{"compound": "Mg30CdZnO32", "space_group": "P4/mmm, No. 123", "system": "(100) slab", "method": "r2SCAN meta-GGA", "surface energy γ [J/m²]": 1.01}
{"compound": "LiNb3SbBr3Cl4", "space_group": "P3m1, No. 156", "method": "r2SCAN+rVV10", "G [GPa]": 16, "Young's modulus E [GPa]": 41}
{"compound": "Mg5Zn2Se7", "space_group": "P3m1, No. 156", "method": "r2SCAN+rVV10", "ρ [g/cm3]": 4.49, "energy above the lowest-energy combination of other phases [meV per atom]": 65, "crystal binding energy relative to isolated atoms [eV atom⁻¹]": 3.46}
{"compound": "W2RuB6", "space_group": "Cmcm", "method": "r2SCAN meta-GGA", "cell volume per atom [Å3/atom]": 9.3}
{"compound": "Mo4O9F3", "space_group": "R3", "system": "wavelength: 555, thickness: 200", "method": "r2SCAN, for the best-conducting or the mean polarisation", "remark": "above a zero of ε1 at 2.02 eV that is too damped to count", "ħω_p of the lowest plasmon (most conductive polarisation or polarisation average) [eV]": 5.42}
{"compound": "Ru2TiSn", "space_group": "I4/mmm, No. 139", "method": "r2SCAN+rVV10", "cell volume per atom [Å3/atom]": 15.2}
{"compound": "Ag2Al2Te3S", "space_group": "C2", "method": "strained cells' levels (r2SCAN, without spin-orbit coupling)", "deformation potential constant for holes [eV]": 1.4}
{"compound": "Ca2SnGeTe4", "space_group": "Pm, No. 6", "system": "start: r²SCAN, carriers: holes", "method": "G0W0 from r2SCAN", "mh* (G0W0, lightest direction) [m_e]": 0.12, "mh* (G0W0, heaviest direction) [m_e]": 0.50, "assured hole DOS mass mdh from single-shot GW [m_e]": 0.23, "G₀W₀ valence-band complexity factor": 1.2, "assured Fermi surface complexity factor for holes from G0W0": 1.1}
{"compound": "alpha-germanium(II) sulfide", "observed": "formation enthalpy = -69 kJ/mol (298 K)", "method": "optB86b-vdW", "formation energy [eV atom⁻¹]": -0.32}
{"compound": "hexagonal Mn3Sn", "space_group": "P6_3/mmc, No. 194", "method": "r2SCAN meta-GGA", "G [GPa]": 48, "Young's modulus E [GPa]": 120}
{"compound": "Sr2AlRhO6", "space_group": "Cm, No. 8", "method": "r2SCAN meta-GGA", "cell volume per atom [Å3/atom]": 11.8}
{"compound": "LiPtGa", "space_group": "P-3m1, No. 164", "method": "GGA-PBEsol", "cell volume per atom [Å3/atom]": 13.8}
{"compound": "RbCo4Te4", "space_group": "C2/m, No. 12", "method": "r2SCAN meta-GGA", "cell volume per atom [Å3/atom]": 25.9}
{"compound": "AlZr6N4", "space_group": "Cmcm, No. 63", "method": "r2SCAN meta-GGA", "computed VBM–CBM gap [eV]": 0.00}
{"compound": "TlSn2Br5", "space_group": "Pna21", "system": "(101) surface", "method": "r2SCAN+rVV10", "remark": "perhaps lowered by a distortion", "surface energy γ [J/m²]": 0.28}
{"compound": "(ClF4)(BF4)", "space_group": "Amm2", "method": "r2SCAN+rVV10", "ρ [g/cm3]": 2.78, "energy above the lowest-energy combination of other phases [meV per atom]": 10, "crystal binding energy relative to isolated atoms [eV atom⁻¹]": 3.10}